Calculated properties

PBEsol+D4 gives the (11-20) surface of Mg2SeTe (R-3m) (12.1 Å film) an ionization potential of 4.8 eV.